Computed values

DFT-r2SCAN predicts that Zr6CoP2 (#189) has a plasma frequency ωp of 3.15 eV, a Fermi-surface rms average of vF of 2.76 ×10⁵ m/s, a product of electrical resistivity ρ and carrier mean free path λ of 14.6 ×10⁻¹⁶ Ω m², a plasma frequency along the direction where it is lowest of 2.25 eV, a largest intraband plasma frequency of 4.42 eV and a ρ × λ (best axis) of 7.94 ×10⁻¹⁶ Ω m².
DFT-HSE06 gives Ca2NiNbO6 (P21/m) a max abs(m) in Ni atomic spheres of 1.14 μ_B and a max abs(m) in O atomic spheres of 0.24 μ_B.